* Ga2 In2 Se3 Te1 (P1), neutral indium on the gallium site (InGa) (next to 1 Ga and 3 Se), under +1% of biaxial strain in the (100) plane (on the ordered crystal's own axes), 32-atom cell, from the pure elements: rev-vdW-DF2 (remark: doubtful: it includes the strain energy of another functional's geometry) defect formation energy 0.0 eV
* Y-Pt-Cu compound YPtCu₄ (F4̄3m), neutral yttrium monovacancy (VY), 24-atom cell, from the pure elements: PET-OMat-S (machine-learned potential) defect formation energy 3.8 eV
* gallium aluminum nitride Ga₂AlN₃ (Cmc2₁), neutral nitrogen monovacancy (VN) (site 1 of 3), 24-atom cell, from the pure elements: DFT (PBE) (remark: doubtful: it includes the strain energy of another functional's geometry) defect formation energy 4.1 eV
* ordered Hf₀.₅Zr₀.₅O₂ (P4̄m2), neutral zirconium monovacancy (VZr), 24-atom cell, from the pure elements: DFT-LDA (remark: doubtful: it includes the strain energy of another functional's geometry) defect formation energy 17.6 eV
* ordered Sc₀.₅In₀.₅N (P3m1), neutral indium monovacancy (VIn), under -2% of biaxial strain in the (0001) plane, 36-atom cell, from the pure elements: PW91 (remark: doubtful: it includes the strain energy of another functional's geometry) defect formation energy 6.0 eV
* 2H-MoSe2 (P63/mmc), neutral Mo-on-Se antisite, 24-atom cell, Mo-rich: rev-vdW-DF2 defect formation energy 3.9 eV
* yttrium niobate (YNbO₄) (P2₁), neutral niobium monovacancy (VNb), 24-atom cell, from the pure elements: SevenNet-l3i5 (machine-learned potential) defect formation energy 13.6 eV
* Mg1 Na2 O4 Si1 (Pc), neutral sodium monovacancy (VNa) (site 2 of 2), 32-atom cell, from the pure elements: DFT (PBE) defect formation energy 4.2 eV
* Mo2S3Te (P3m1), neutral S-on-Mo antisite (next to 3 S and 3 Te), 24-atom cell, from the pure elements: PBE+D3(BJ) defect formation energy 4.1 eV
* La2LuYO6 (Pm), neutral La vacancy (site 1 of 2), 30-atom cell, from the pure elements: SevenNet-l3i5 (machine-learned potential) defect formation energy 11.6 eV
* HfZrTiN3 (P3m1), neutral Ti vacancy, 24-atom cell, from the pure elements: optB88-vdW (remark: doubtful: it includes the strain energy of another functional's geometry) defect formation energy 3.1 eV
* barium strontium titanium oxide BaSr₂Ti₃O₉ (P4/mmm), neutral oxygen self-interstitial (Oᵢ), 30-atom cell, from the pure elements: DFT (PBEsol) (remark: doubtful) defect formation energy 4.4 eV
* AlB2-type lutetium disilicide, neutral silicon monovacancy (VSi), 36-atom cell, Si-rich: DFT (r2SCAN) (remark: doubtful: it includes the strain energy of another functional's geometry) defect formation energy -0.5 eV
* Ge2 Si1 (P3m1), neutral silicon on the germanium site (SiGe) (next to 3 Ge and 1 Si), under +4.5% of biaxial strain in the (0001) plane ({111} on the underlying cubic axes), 24-atom cell, Ge-rich: DFT (PBEsol) defect formation energy -0.1 eV
* hafnium zirconium platinum sulfide HfZrPtS₆, neutral hafnium on the platinum site (HfPt) in a sheet, 36-atom cell, from the pure elements: DFT (PBE) defect formation energy -4.1 eV
* Hf1 S1 Se3 Sn1 (P3m1), neutral selenium monovacancy (VSe) (site 3 of 3), 24-atom cell, from the pure elements: SCAN (remark: doubtful: it includes the strain energy of another functional's geometry) defect formation energy 3.9 eV
* tungsten molybdenum silicide WMo₂Si₆ (C222), neutral tungsten on the molybdenum site (WMo), 36-atom cell, from the pure elements: DFT-LDA (remark: doubtful: it includes the strain energy of another functional's geometry) defect formation energy 0.6 eV
* A15 niobium-germanium, neutral niobium monovacancy (VNb), 32-atom cell, Ge-rich: DFT (r2SCAN) (remark: doubtful: it includes the strain energy of another functional's geometry) defect formation energy 1.5 eV
* Bi1 Mg2 O12 Sb3 (Cmm2), neutral oxygen monovacancy (VO) (site 2 of 6), 36-atom cell, from the pure elements: r2SCAN+D3(BJ)-ATM defect formation energy 4.1 eV
* InGaAl2O6 (Cm), neutral Al vacancy (4-fold site), 30-atom cell, from the pure elements: r2SCAN+D3(BJ) (remark: doubtful: it includes the strain energy of another functional's geometry) defect formation energy 13.0 eV
* ordered Ge₀.₅Si₀.₅O₂ (P4̄2₁m), neutral hydrogen in an interstitial position (Hᵢ), 24-atom cell, from the pure elements: DFT-LDA (remark: doubtful: it includes the strain energy of another functional's geometry) defect formation energy 2.4 eV
* cobalt arsenide (CoAs) (Pnma), neutral cobalt on the arsenic site (CoAs), 32-atom cell, As-rich: MACE-MPA-0 (machine-learned potential) defect formation energy 2.5 eV
* tantalum tungsten selenide TaW₃Se₈ (P6̄m2), neutral selenium monovacancy (VSe) (site 2 of 4), 36-atom cell, from the pure elements: rev-vdW-DF2 (remark: doubtful: it includes the strain energy of another functional's geometry) defect formation energy 3.1 eV
* FeSi-type RuSi (P213), neutral Ru-on-Si antisite, 32-atom cell, Si-rich: DFT (PBEsol) defect formation energy 4.5 eV